[ωB97M-V//ωB97X-D3(BJ)] gaseous SbCl3(PMe3), name: trichloro(trimethylphosphine)antimony: weight of Cl-centered 3p orbitals in the vertical-ionization hole orbital = 66 %, weight of Sb-centered 5s orbitals in the vertical-ionization hole orbital = 20 %, weight of Sb-centered 5p orbitals in the vertical-ionization hole orbital = 12 %, √⟨r²⟩ of the orbital emptied upon vertical ionization = 2.4 Å
[ωB97M-V//ωB97X-D3(BJ)] gaseous SbCl3(thf), name: trichloro(tetrahydrofuran)antimony: weight of Cl-centered 3p orbitals in the vertical-ionization hole orbital = 48 %, weight of Sb-centered 5p orbitals in the vertical-ionization hole orbital = 20 %, weight of Sb-centered 5s orbitals in the vertical-ionization hole orbital = 19 %, weight of O-centered 2p orbitals in the vertical-ionization hole orbital = 7 %, √⟨r²⟩ of the orbital emptied upon vertical ionization = 2.3 Å